Calculated properties

| Formula | Space group | Functional | Result |
|---|---|---|---|
| Co3Ni3GeSi5 | Pmm2 | SCAN+rVV10 | net magnetization 0.14 Bohr magnetons per atom |
| Mg2Cd3S2Se3 | Cm | r²SCAN | harmonic average of the effective mass of holes over crystal directions 0.610 m0 |